First-principles data

Crystal & Space group & Case & Method & Remark & Energy of substitution [eV] \\
\hline
TiNbCAs & P-3m1 & N on the C site (N$_{\mathrm{C}}$) (next to 6 Nb), 1 in 8 & OFR2 & doubtful: it includes the strain energy of another functional's geometry & -0.74 \\
BaIr$_2$In$_9$ & P6/mmm & Cd on the In site (Cd$_{\mathrm{In}}$) (10-fold site), 1 in 18 & MACE-MPA-0 (machine-learned potential) & - & 0.15 \\
PdIn & Pm-3m & Ca substituting for In, 1 in 16 & PBEsol & doubtful & -0.63 \\
ordered CaNi$_2$P$_{0.5}$As$_{1.5}$ & P-4m2 & S on the P site (S$_{\mathrm{P}}$), 1 in 4 & SG4 & - & 0.06 \\